- Cs2SCl4Br2 (space group I4/mmm, No. 139): HSE06 hybrid DFT theoretical smallest direct gap 3.003 eV, hole mass (harmonic mean over directions) 1.870 m_e, shear modulus (Hill average) 5.21 GPa, Young's modulus (Hill average) 13.15 GPa, elastic constant C11 18.22 GPa, elastic constant C12 4.96 GPa